vacuum-separated HfO₂ (101) slab containing 5 cation planes and constructed from the tetragonal structure (space group P42/nmc), orientation given for a 3.6 × 3.6 × 5.2 Å bulk cell, each surface carrying 3 adsorbed NH₃ per 45 Å² | PBEsol on r2SCAN+rVV10 geometries (remark: not checked against measurements) | E_rel of the parent crystal (reference: bulk monoclinic P21/c): 134.8 meV per cation
polar o-phase (Pca21) Hf₀.₅Zr₀.₅O₂ (011) film with 8 layers of metal ions and vacuum on both sides, polar axis c, Hf and Zr in alternate planes, with 1 × (3 O replaced by 2 N) on each face per 37 Å² cell | HSE06 on r2SCAN+rVV10 geometries (remark: not checked against measurements) | E_rel of the parent crystal (reference: bulk monoclinic P21/c): 66.5 meV per cation | ΔE_vac (P+ surface minus P− surface): -0.64 eV
polar o-phase (Pca21) ZrO₂ (111) film with 5 layers of metal ions and vacuum on both sides, bulk P along [001], H₂O surface density of 1 per 46 Å² on each of the two faces | r2SCAN on r2SCAN+rVV10 geometries (remark: not checked against measurements) | E_rel of the parent crystal (reference: bulk monoclinic P21/c): 50.0 meV per cation